Crystal	Symmetry	System	experiment	Functional	Remark	Result
GaRh₂CaSi	I4mm	-	-	r2SCAN	-	resistivity from phonons at 300 K (in the basal plane) 18.95 μΩ cm; resistivity from phonons at 300 K (along c) 10.72 μΩ cm; electron-phonon coupling constant λ 0.274; electrons' mean free path at 300 K 10.10 nm
AlCuRu₂	P4/mmm	-	-	r2SCAN	-	resistivity from phonons at 300 K (in the basal plane) 11.85 μΩ cm; resistivity from phonons at 300 K (along c) 11.53 μΩ cm; electron-phonon coupling constant λ 0.381; electrons' mean free path at 300 K 6.747 nm
InSc₄N₂S	P6̄m2	-	-	r2SCAN	doubtful	resistivity from phonons at 300 K (in the basal plane) 19.47 μΩ cm
Zr2TiAu	P4/mmm	on the lattice of Zr2TiCu	-	PBEsol	-	resistivity from phonons at 300 K (in the basal plane) 43.12 μΩ cm; resistivity from phonons at 300 K (along c) 92.01 μΩ cm; electron-phonon coupling constant λ 0.678; electrons' mean free path at 300 K 2.944 nm
PdRh₂Nb	P4/mmm	-	-	r2SCAN	-	resistivity from phonons at 300 K (in the basal plane) 19.48 μΩ cm; resistivity from phonons at 300 K (along c) 20.15 μΩ cm; electron-phonon coupling constant λ 0.367; electrons' mean free path at 300 K 6.737 nm
AgZr4InC2	P-6m2	-	-	r2SCAN	-	resistivity from phonons at 300 K (in the basal plane) 44.30 μΩ cm; resistivity from phonons at 300 K (along c) 294.6 μΩ cm; electron-phonon coupling constant λ 1.099; electrons' mean free path at 300 K 3.992 nm
WPtCu	I4mm	-	-	r2SCAN	-	resistivity from phonons at 300 K (in the basal plane) 13.17 μΩ cm; resistivity from phonons at 300 K (along c) 19.48 μΩ cm; electron-phonon coupling constant λ 0.300; electrons' mean free path at 300 K 9.413 nm
AlNiAgHf	P6₃mc	-	-	r2SCAN	-	resistivity from phonons at 300 K (in the basal plane) 32.66 μΩ cm; resistivity from phonons at 300 K (along c) 88.74 μΩ cm; electron-phonon coupling constant λ 0.440; electrons' mean free path at 300 K 4.734 nm
TaRhZn2	P4mm	-	-	r2SCAN	-	resistivity from phonons at 300 K (in the basal plane) 61.82 μΩ cm; resistivity from phonons at 300 K (along c) 30.12 μΩ cm; electron-phonon coupling constant λ 0.615; electrons' mean free path at 300 K 13.41 nm
InCu₂Mg₃	P4/mmm	on the lattice of Mg3Pd2In	-	r2SCAN	-	resistivity from phonons at 300 K (in the basal plane) 6.115 μΩ cm; resistivity from phonons at 300 K (along c) 7.573 μΩ cm; electron-phonon coupling constant λ 0.368; electrons' mean free path at 300 K 15.35 nm
titanium nitride (TiN)	R3m	-	TiN (Fm-3m): resistivity = 21.7 μΩ cm (bulk)	r2SCAN	doubtful	resistivity from phonons at 300 K (in the basal plane) 43.50 μΩ cm; resistivity from phonons at 300 K (along c) 69.24 μΩ cm; electron-phonon coupling constant λ 0.189; electrons' mean free path at 300 K 9.708 nm
GaIr₂TiLa	I4̄m2	-	-	r2SCAN	-	resistivity from phonons at 300 K (in the basal plane) 47.52 μΩ cm; resistivity from phonons at 300 K (along c) 112.8 μΩ cm; electron-phonon coupling constant λ 0.623; electrons' mean free path at 300 K 2.704 nm
AgCd	I4₁/amd	-	AgCd (Pm-3m): resistivity = 6.6 μΩ cm (298 K)	r2SCAN	-	resistivity from phonons at 300 K (in the basal plane) 4.189 μΩ cm; resistivity from phonons at 300 K (along c) 4.868 μΩ cm; electron-phonon coupling constant λ 0.297; electrons' mean free path at 300 K 22.11 nm
TiPd3	I4/mmm	-	-	PBEsol	-	resistivity from phonons at 300 K (in the basal plane) 18.89 μΩ cm; resistivity from phonons at 300 K (along c) 14.05 μΩ cm; electron-phonon coupling constant λ 0.219; electrons' mean free path at 300 K 9.897 nm
Nb₂CSb	P6₃/mmc	on the lattice of Hf2CSb	-	PBEsol	-	resistivity from phonons at 300 K (in the basal plane) 56.86 μΩ cm; resistivity from phonons at 300 K (along c) 47.05 μΩ cm; electron-phonon coupling constant λ 1.027; electrons' mean free path at 300 K 2.395 nm
scandium antimonide (ScSb)	P6₃/mmc	at 2 GPa	-	PBEsol	-	resistivity from phonons at 300 K (in the basal plane) 14.24 μΩ cm; resistivity from phonons at 300 K (along c) 24.31 μΩ cm; electron-phonon coupling constant λ 0.103; electrons' mean free path at 300 K 23.88 nm